DFT results

When a surface Ru atom (bonded to 9 Ru, and to S of the adsorbate; level with the adsorbate-free surface's top heavy atom; one of 2 alike) beside the adsorbed product of the step EtSH → SEt* + H* (EtSH dissociates at a bond to H) on pristine ruthenium (0001) substrate (at a coverage of 0.99/nm²) is calculated with r2SCAN on r2SCAN+rVV10 geometries (remark: the product may have lower forms), the Bader effective charge of ruthenium in the ground state is 0.04 e and the atoms-in-molecules (AIM) charge on Ru with the core vacancy present and its charge counted is -0.25 e.